Calculated properties

formula, symmetry, case, functional, result, experiment
Pd₅AuPt₂, I4/mmm, -, r2SCAN-L, density of states N(E) averaged over approximately E_F ± 0.4 eV 1.486 states/eV per atom, -
TiO₂, Pnma, "(001) slab, 13.6 Å thick film", r2SCAN meta-GGA, surface energy σ 0.86 J/m^2, "TiO2 (rutile, P42/mnm): mean surface energy = 2.2 J/m² (calorimetry)"
SnPtBaGe₂, I4mm, "Pd replacing Pt, site fraction 1/5", r2SCAN meta-GGA, "a-axis lattice constant 4.730 angstrom; c-axis length 10.52 angstrom; doped-site bond distance d_avg, averaged over the 5 nearest neighbours 2.601 angstrom; relative change in mean atomic volume 0.158 %", -
Cu₁₁Sb₃, Pm, "neutral missing Cu atom (site 4 of 11), periodic cell with 28 atoms", GGA-PBEsol, density of states N(E) averaged over approximately E_F ± 0.4 eV 0.271 states/eV per atom, -